[GGA-PBE] RhPd7Se (Amm2, No. 38): density = 10.77 g/cm³, energy above competing phases = 52 meV/atom, cohesive energy = 3.85 eV/atom, states at Fermi level = 1.41 per eV per atom
[r2SCAN meta-GGA] NaAgMoO4 (C2/m): density = 4.65 g/cm³, energy above competing phases = 10 meV/atom, cohesive energy = 4.76 eV/atom
[r2SCAN meta-GGA] LiScPdSi2 (I-4m2, No. 119), spin polarization neglected: density = 4.61 g/cm³, cohesive energy = 4.53 eV/atom, states at Fermi level = 0.27 per eV per atom
[r2SCAN+rVV10] lithium boronitride (I4/mmm, No. 139): density = 1.73 g/cm³, cohesive energy = 4.35 eV/atom [lab value: Li3BN2 (α, tetragonal, P42212): density = 1.75 g/cm³ (experimental density)]